formula & space group & case & method & result \\
\hline
ordered Sc$_{0.5}$Ga$_{0.5}$N & No. 166 & - & SevenNet-l3i5 (machine-learned potential) & relative energy vs. P4/mmm ordering -24.21 meV per atom \\
Co$_{4}$WTi & No. 166 & - & r2SCAN & density ρ 10.46 g/cm^3; average distance from each atom to its closest neighbor 2.474 Å; cell parameter a 4.707 Å; unit-cell edge length c 23.21 Å; average distance from the W site to its 16 nearest neighbors 2.792 Å \\
Si$_{2}$GeO$_{6}$ & No. 21 & -1.2% biaxial strain in the (100) plane & SevenNet-l3i5 (machine-learned potential) & ΔE vs. the undeformed cell 2.207 meV per atom; average of the two in-plane principal stresses (tension taken as positive) -1.980 GPa \\
WSnO$_{5}$ & No. 26 & +3% biaxial strain in the (100) plane & PBE & atomic volume 17.6 Å3/atom \\